Fe2Cr in #69 by DFT-PBEsol (remark: not the ground state) → total magnetic moment per atom 1.28 μB/atom
Fe3Mn in #123 by DFT-r2SCAN → total magnetic moment per atom 1.89 μB/atom
MnKF3 in #221, on the lattice of KCuF3 by DFT-PBE → total magnetic moment per atom 1.00 μB/atom
Co3Fe3S8 in #166 by WC → total magnetic moment per atom 0.23 μB/atom
MoTiS2Te2 in #187, -1.5% biaxial strain in the (0001) plane by PBE+D3(BJ) → total magnetic moment per atom 0.04 μB/atom
MnTiCaSrO6 in #47, -1.5% biaxial strain in the (001) plane by DFT-PBEsol → total magnetic moment per atom 0.30 μB/atom
CoRu in #6 by RPBE → total magnetic moment per atom 0.46 μB/atom
SnV2PbO7 in #46 by PBE+U → total magnetic moment per atom 0.00 μB/atom